The etch step (*Ge)(*GeF)GeF2 + H2O(g) → (*Ge)GeF2(OH) + *GeHF (H2O breaking the Ge-Ge chain bond; once the site has reacted with 1 F2) on Ge(110), with one F on each top Ge atom (1.36 nm² cell) was studied in r2SCAN+rVV10, where its new Ge-O bond length in the product equals 1.75 Å and its new Ge-H bond length in the product equals 1.51 Å.